Computed values

Sc₃Ni₈Ag (space group #160)
functional: DFT (r2SCAN)
remark: the magnetic order is undecided
magnetic moment: 0.05 μB per atom

NaPO₃ (space group #2)
functional: DFT (r2SCAN)
magnetic moment: 0.00 μB per atom

Y₂Si₂O₇ (space group #227)
functional: hybrid DFT (HSE06)
magnetic moment: 0.00 μB per atom

Na2NiH5 (space group P4/nmm)
functional: DFT (r2SCAN)
magnetic moment: 0.00 μB per atom

orthorhombic As₂O₅
functional: DFT (r2SCAN)
magnetic moment: 0.00 μB per atom

thortveitite-type Mn₂V₂O₇
functional: r2SCAN+U
magnetic moment: 0.91 μB per atom

SrCa(CO3)2 (space group Pmc21)
functional: r2SCAN+rVV10
magnetic moment: 0.00 μB per atom

Y2SeS (space group R3m)
functional: DFT (r2SCAN)
magnetic moment: 0.00 μB per atom

RbInTe2 (space group R-3m)
functional: r2SCAN+rVV10
magnetic moment: 0.00 μB per atom

Ca₂Mg₂As₂O (space group #139)
functional: r2SCAN+rVV10
magnetic moment: 0.00 μB per atom

ErCrTeO6 (space group P-31c)
functional: hybrid DFT (HSE06)
remark: 4f moments left out
magnetic moment: 0.00 μB per atom

MgZrO₃ (space group #161)
functional: hybrid DFT (HSE06)
magnetic moment: 0.00 μB per atom

scheelite-type BaMoO₄
functional: PBE0
magnetic moment: 0.00 μB per atom

ZrRhGa₅ (space group #123)
functional: DFT (r2SCAN)
magnetic moment: 0.00 μB per atom

TaMn₂Al₅ (space group #139)
functional: DFT (r2SCAN)
magnetic moment: 0.63 μB per atom

EuSnI₄ (space group #10)
functional: DFT (r2SCAN)
remark: the magnetic order is undecided
magnetic moment: 1.17 μB per atom

anti-bixbyite Mg₃N₂
functional: DFT (r2SCAN)
magnetic moment: 0.00 μB per atom

Sc₂Pt₅Al (space group #55)
functional: DFT (r2SCAN)
magnetic moment: 0.00 μB per atom

Sr₄RuNbO₈ (space group #65)
functional: DFT (r2SCAN)
magnetic moment: 0.00 μB per atom

ordered Hf₀.₂₅Zr₀.₇₅C (space group #221)
functional: DFT (r2SCAN)
magnetic moment: 0.00 μB per atom

Sc₄AsS₃ (space group #166)
functional: DFT (r2SCAN)
magnetic moment: 0.00 μB per atom

AgCd₂InS₄ (space group #8)
functional: r2SCAN+rVV10
magnetic moment: 0.00 μB per atom

ordered Ba₀.₇₅Sr₀.₂₅I₂ (space group #139)
functional: DFT (r2SCAN)
magnetic moment: 0.00 μB per atom

Ra₂NF (space group #166)
functional: DFT (r2SCAN)
magnetic moment: 0.00 μB per atom

NH₄CaCl₃ (space group #26)
functional: DFT (r2SCAN)
magnetic moment: 0.00 μB per atom

MgCdZn₂Te₄ (space group #121)
functional: DFT (r2SCAN)
magnetic moment: 0.00 μB per atom

Au2TiAl (space group Fm-3m)
functional: OFR2
magnetic moment: 0.00 μB per atom

In8Bi7Sb (space group F-43m)
functional: r2SCAN+rVV10
magnetic moment: 0.00 μB per atom

PbCeV₂O₈ (space group #119)
functional: r2SCAN+U+rVV10
magnetic moment: 0.00 μB per atom

MgZnSi₂P₄ (space group #82)
functional: LAK
magnetic moment: 0.00 μB per atom

Mn4N3 (space group I4/mmm)
functional: DFT (r2SCAN)
magnetic moment: 0.11 μB per atom

RhGe (space group #62)
functional: DFT-PBEsol
magnetic moment: 0.00 μB per atom